Q: What does LDA give for LiTi₃O₄ (Cmmm, No. 65) (at p = 20 GPa)?
A: The DOS within ~0.2 eV of E_F is 0.385 states/eV per atom.

Task: estimate the r2SCAN result for CaZn₂Cu₃ (Cmmm, No. 65) (remark: doubtful: the k-mesh, or the interpolation on it, may be too coarse).
Answer: DOS within ~0.2 eV of E_F 0.437 states/eV per atom